When S segregated to the Σ3 (111)[1-10] symmetric tilt GB in body-centred cubic Mo (interstitial, 5.82 solute atoms per nm²) is calculated with r2SCAN meta-GGA (remark: the solute changed the boundary's structure), the shortest S-Mo distance is 2.37 Å, the Bader charge of the S solute is -1.22 e and the expansion normal to the boundary, relative to the clean one is 0.69 Å.